Simulation summary

At the r²SCAN level, Sr7Fe2Al2Ti4As2O17 (I4/mmm) shows a ρ_calc of 5.23 g cm⁻³, an E_compound − E_competing phases of 15 meV/atom, a cohesive energy per atom of 5.97 eV per atom and a density of states at the Fermi energy of 0.03 per eV per atom.
At the r²SCAN level, K4BN2Cl (C2/m) shows a ρ_calc of 2.29 g cm⁻³, an E_compound − E_competing phases of 100 meV/atom and a cohesive energy per atom of 3.44 eV per atom.
At the r²SCAN+rVV10 level, SnNbO3 (Fd-3m) shows a ρ_calc of 5.94 g cm⁻³, an E_compound − E_competing phases of 158 meV/atom, a cohesive energy per atom of 5.97 eV per atom and a density of states at the Fermi energy of 0.41 per eV per atom.
At the r²SCAN level, Zn3Fe2SiS8 (Pc) shows a ρ_calc of 3.42 g cm⁻³, an E_compound − E_competing phases of 42 meV/atom and a cohesive energy per atom of 3.74 eV per atom.
According to r²SCAN, Zr10MoBi5 (I422) has a ρ_calc of 9.23 g cm⁻³, an E_compound − E_competing phases of 18 meV/atom, a cohesive energy per atom of 5.00 eV per atom and a density of states at the Fermi energy of 0.81 per eV per atom.
According to r²SCAN+rVV10, palmierite-type Ba3(PO4)2 has a ρ_calc of 5.31 g cm⁻³, an E_compound − E_competing phases of -163 meV/atom and a cohesive energy per atom of 6.03 eV per atom. When it is measured, the density is 5.25 g/cm³.
According to r²SCAN, Cu6ZnSn (R-3m) has a ρ_calc of 9.04 g cm⁻³, an E_compound − E_competing phases of 54 meV/atom, a cohesive energy per atom of 3.50 eV per atom and a density of states at the Fermi energy of 0.27 per eV per atom.
According to r²SCAN+rVV10, TeSeO (P21) has a ρ_calc of 4.94 g cm⁻³, an E_compound − E_competing phases of 53 meV/atom and a cohesive energy per atom of 3.20 eV per atom.
At the r²SCAN+rVV10 level, LaTiAs2 (P4/nmm) shows a ρ_calc of 5.74 g cm⁻³, an E_compound − E_competing phases of 268 meV/atom, a cohesive energy per atom of 5.01 eV per atom and a density of states at the Fermi energy of 0.73 per eV per atom.
According to r²SCAN+rVV10, CdTe (P42/mnm) has a ρ_calc of 5.46 g cm⁻³, an E_compound − E_competing phases of 55 meV/atom and a cohesive energy per atom of 2.36 eV per atom. As measured, CdTe (F-43m) has a density of 5.86 g/cm³ (300 K) and a cohesive energy of 96 kcal/mol, or 2.08 eV per atom (four-coordinate structure).
At the r²SCAN level, Cu4Co5Se8 (P4/mmm) shows a ρ_calc of 6.47 g cm⁻³, an E_compound − E_competing phases of 99 meV/atom, a cohesive energy per atom of 3.69 eV per atom and a density of states at the Fermi energy of 0.62 per eV per atom.
At the r²SCAN level, Mn2SiO4 (I4/mmm) shows a ρ_calc of 5.01 g cm⁻³, an E_compound − E_competing phases of 268 meV/atom and a cohesive energy per atom of 5.36 eV per atom. As measured, Mn2SiO4 (tephroite, Pnma) has a density of 4.1 g/cm³.